Simulation summary

We ran r2SCAN+rVV10//rev-vdW-DF2 on breakdown of Rh(CH2CHCH2)2 already adsorbed on rhodium (100) into Rh(CH2CHCH2)* and CH2CHCH2* (remark: the same calculation in rev-vdW-DF2 missed its lab check) and found that its forward activation barrier from the adsorbed reactant is 0.33 eV.

We ran RPBE//rev-vdW-DF2 on the reaction Ir(C2H4)2(acac)* → Ir(C2H4)2* + acac* on Ir(111) precovered with 5.0 C2H5 per nm² (1.61 nm² cell, acac: acetylacetonate) (remark: the barrier may be too high, as the path starts above the reactants' lowest state; DFT didn't follow the whole path; the reactant is unbound in this method, so this means little) and found that its forward activation barrier from the adsorbed reactant is 5.21 eV.

When the reaction Ru(cod)(CO)3* → Ru(cyclo[CCH2CH2CHCHCH2CH2CH])(CO)3* + H* on Ru(0001) precovered with 7.5 CO per nm² (1.59 nm² cell, cod: 1,5-cyclooctadiene) is calculated with rev-vdW-DF2 (remark: this method missed its lab check on clean surfaces' barriers; a ligand is bound by another atom than usual), the forward activation barrier from the adsorbed reactant is 0.53 eV.